- SnO2, V migration by the interstitial mechanism, rutile, charge +3, unpaired electrons: 2: RPA+ on HSE06's orbitals (remark: this method missed its lab check) [0 0 1] migration barrier 0.85 eV
- InP (space group F-43m), Ge migration by the interstitial mechanism, zinc-blende, charge +2: r2SCAN 3D migration barrier 1.29 eV
- Ca3Pd3Ge (space group Cmcm, no. 63), migration of the calcium vacancy, path: the easiest: r²SCAN on a learned potential's paths migration barrier 0.56 eV
- elemental silicon (Si) (space group Fd-3m, no. 227), Pd(i) diffusion, diamond-cubic, net charge 0: r2SCAN 3D migration barrier 0.16 eV
- yttrium(III) oxide (Y2O3), F(i) diffusion, bixbyite, singly negative: CCSD(T) embedded in RPA+ (remark: this method missed its lab check) 3D migration barrier 2.01 eV
- dinickel orthosilicate (Ni2SiO4) (space group Pnma, no. 62), Ni(i) diffusion, ion charge: 2, path: the easiest: r²SCAN+U on a learned potential's paths migration barrier 0.83 eV
- boron nitride (BN) (space group P6_3/mmc, no. 194), He(i) diffusion, hexagonal, net charge 0: HSE06 migration barrier within the (0 0 1) plane 0.27 eV
- carborundum (SiC), migration of the Te(Si)–V(Si) pair, 4H, doubly negative: r2SCAN (remark: this method missed its lab check) migration energy within the (0 0 1) plane 4.37 eV